Relaxed structures from a DFT study of Be on Ga's site next to a vacancy of As in GaAs (F-43m)

They can include metastable forms, forms that only their symmetry keeps from distorting, and reference structures, such as a clean host or a free molecule. Many lattices were held, and may come from another functional. Learned potentials proposed many of the starting structures, and made any amorphous part.

A supercell with the defect (107 As, 1 Be and 107 Ga atoms, charge +2), relaxed in r2SCAN:
215
Lattice="0 0 -17.0037 17.0042 0 0 0 -17.0043 0" pbc="T T T"
Ga 2.844 -14.246 -16.97
Ga 8.483 -14.163 -16.99
Ga 5.663 -11.346 -16.997
Ga 11.3 -11.3 -16.984
Ga 2.837 -8.498 -16.999
Ga 8.494 -8.494 -16.994
Ga 14.163 -8.482 -16.989
Ga 0.015 -5.675 -16.989
Ga 5.664 -5.664 -16.998
Ga 11.346 -5.662 -16.997
Ga 8.498 -2.837 -16.999
Ga 14.246 -2.844 -16.969
Ga 5.675 -0.015 -16.989
Ga 13.866 -13.866 -16.69
Be 0.325 -0.325 -16.679
As 1.352 -15.668 -15.652
As 15.668 -1.352 -15.652
As 7.083 -15.59 -15.58
As 4.24 -12.769 -15.588
As 9.915 -12.754 -15.583
As 1.421 -9.92 -15.583
As 7.081 -9.922 -15.586
As 12.754 -9.915 -15.583
As 4.252 -7.085 -15.583
As 9.922 -7.081 -15.586
As 15.59 -7.083 -15.58
As 7.085 -4.252 -15.583
As 1.422 -4.249 -15.582
As 12.768 -4.24 -15.587
As 4.249 -1.421 -15.582
As 9.92 -1.421 -15.583
As 12.738 -15.638 -15.549
As 15.638 -12.738 -15.549
Ga 2.827 -16.999 -14.177
Ga 0.034 -14.246 -14.16
Ga 5.665 -14.174 -14.164
Ga 2.837 -11.346 -14.167
Ga 8.496 -11.331 -14.161
Ga 0.005 -8.498 -14.167
Ga 5.668 -8.503 -14.166
Ga 11.331 -8.496 -14.161
Ga 2.838 -5.667 -14.166
Ga 8.503 -5.668 -14.166
Ga 14.174 -5.665 -14.163
Ga 5.667 -2.838 -14.166
Ga 11.346 -2.837 -14.167
Ga 17 -2.827 -14.177
Ga 8.498 -0.005 -14.167
Ga 14.246 -0.034 -14.16
Ga 11.309 -14.161 -14.136
Ga 14.161 -11.309 -14.136
As 4.247 -15.591 -12.757
As 1.417 -12.769 -12.764
As 7.083 -12.754 -12.752
As 4.25 -9.922 -12.754
As 9.917 -9.917 -12.752
As 1.42 -7.085 -12.752
As 7.085 -7.085 -12.752
As 12.754 -7.083 -12.752
As 4.253 -4.253 -12.751
As 9.922 -4.25 -12.754
As 15.591 -4.247 -12.757
As 1.422 -1.421 -12.755
As 7.085 -1.42 -12.752
As 12.768 -1.417 -12.764
As 9.912 -15.597 -12.743
As 15.593 -15.593 -12.733
As 12.753 -12.754 -12.746
As 15.597 -9.912 -12.743
Ga 2.84 -14.174 -11.339
Ga 8.496 -14.168 -11.331
Ga 14.171 -14.171 -11.328
Ga 0.007 -11.347 -11.342
Ga 5.669 -11.335 -11.335
Ga 11.33 -11.33 -11.332
Ga 2.838 -8.503 -11.336
Ga 8.5 -8.5 -11.334
Ga 14.168 -8.496 -11.332
Ga 0.006 -5.664 -11.34
Ga 5.67 -5.67 -11.334
Ga 11.335 -5.669 -11.335
Ga 2.838 -2.838 -11.337
Ga 8.503 -2.838 -11.336
Ga 14.174 -2.84 -11.339
Ga 0.015 -0.015 -11.329
Ga 5.664 -0.006 -11.34
Ga 11.347 -0.007 -11.341
As 1.424 -15.59 -9.921
As 7.081 -15.591 -9.923
As 12.751 -15.589 -9.921
As 4.252 -12.754 -9.921
As 9.917 -12.752 -9.92
As 15.589 -12.751 -9.921
As 1.418 -9.922 -9.923
As 7.085 -9.919 -9.919
As 12.752 -9.917 -9.92
As 4.252 -7.085 -9.919
As 9.919 -7.085 -9.919
As 15.591 -7.081 -9.923
As 1.42 -4.252 -9.919
As 7.085 -4.251 -9.919
As 12.754 -4.252 -9.921
As 4.252 -1.42 -9.919
As 9.922 -1.418 -9.923
As 15.59 -1.424 -9.921
Ga 0.014 -14.163 -8.522
Ga 5.672 -14.168 -8.508
Ga 11.333 -14.172 -8.511
Ga 2.843 -11.331 -8.508
Ga 8.501 -11.334 -8.503
Ga 14.171 -11.333 -8.511
Ga 0.009 -8.494 -8.51
Ga 5.67 -8.5 -8.504
Ga 11.334 -8.501 -8.503
Ga 2.838 -5.668 -8.501
Ga 8.5 -5.67 -8.504
Ga 14.168 -5.673 -8.508
Ga 0.005 -2.837 -8.507
Ga 5.668 -2.838 -8.501
Ga 11.331 -2.843 -8.508
Ga 2.837 -0.005 -8.506
Ga 8.494 -0.009 -8.51
Ga 14.163 -0.014 -8.522
As 4.261 -15.597 -7.092
As 9.908 -15.581 -7.097
As 15.589 -15.589 -7.119
As 1.421 -12.754 -7.089
As 7.084 -12.752 -7.087
As 12.749 -12.749 -7.091
As 4.252 -9.918 -7.087
As 9.919 -9.919 -7.086
As 15.581 -9.907 -7.097
As 1.418 -7.081 -7.082
As 7.085 -7.085 -7.085
As 12.752 -7.084 -7.087
As 9.918 -4.252 -7.087
As 15.597 -4.261 -7.093
As 4.25 -4.25 -7.082
As 1.421 -1.421 -7.084
As 7.081 -1.418 -7.082
As 12.754 -1.421 -7.089
Ga 16.993 -16.993 -5.713
Ga 2.867 -14.161 -5.695
Ga 8.493 -14.171 -5.671
Ga 14.182 -14.182 -5.725
Ga 0.02 -11.3 -5.704
Ga 5.672 -11.331 -5.674
Ga 11.333 -11.333 -5.671
Ga 2.843 -8.496 -5.673
Ga 8.501 -8.501 -5.67
Ga 14.172 -8.493 -5.671
Ga 0.007 -5.663 -5.658
Ga 5.669 -5.669 -5.67
Ga 11.331 -5.672 -5.674
Ga 14.161 -2.868 -5.695
Ga 2.837 -2.837 -5.658
Ga 8.496 -2.843 -5.673
Ga 5.663 -0.007 -5.658
Ga 11.301 -0.02 -5.704
As 1.455 -15.638 -4.266
As 7.083 -15.589 -4.253
As 12.725 -15.549 -4.279
As 4.258 -12.754 -4.251
As 9.914 -12.749 -4.255
As 15.549 -12.725 -4.279
As 1.421 -9.915 -4.25
As 7.084 -9.917 -4.252
As 12.749 -9.913 -4.255
As 4.252 -7.083 -4.25
As 9.917 -7.084 -4.252
As 15.589 -7.083 -4.253
As 7.083 -4.252 -4.25
As 12.754 -4.258 -4.251
As 15.638 -1.455 -4.266
As 9.915 -1.421 -4.25
As 1.416 -4.24 -4.236
As 4.24 -1.416 -4.236
Ga 0.314 -13.867 -3.138
Ga 13.867 -0.314 -3.137
Ga 5.676 -14.171 -2.834
Ga 11.28 -14.182 -2.822
Ga 2.867 -11.309 -2.844
Ga 8.493 -11.333 -2.833
Ga 14.182 -11.279 -2.823
Ga 0.014 -8.482 -2.841
Ga 5.672 -8.496 -2.836
Ga 11.333 -8.493 -2.833
Ga 2.84 -5.665 -2.83
Ga 8.496 -5.672 -2.836
Ga 14.171 -5.676 -2.833
Ga 11.309 -2.867 -2.843
Ga 0.034 -2.844 -2.758
Ga 5.665 -2.841 -2.83
Ga 2.844 -0.034 -2.759
Ga 8.483 -0.014 -2.841
As 12.725 -12.725 -1.455
As 4.271 -15.593 -1.412
As 9.885 -15.589 -1.415
As 7.083 -12.751 -1.416
As 1.455 -12.738 -1.367
As 4.261 -9.912 -1.408
As 9.907 -9.907 -1.423
As 15.589 -9.885 -1.415
As 1.424 -7.083 -1.414
As 7.081 -7.081 -1.414
As 12.751 -7.083 -1.416
As 9.912 -4.261 -1.408
As 15.593 -4.271 -1.411
As 4.247 -4.247 -1.413
As 12.739 -1.455 -1.366
As 7.083 -1.424 -1.414
As 1.352 -1.352 -1.336
Ga 11.292 -16.993 -0.011
Ga 16.993 -11.292 -0.011
Ga 2.827 -2.827 -0.005
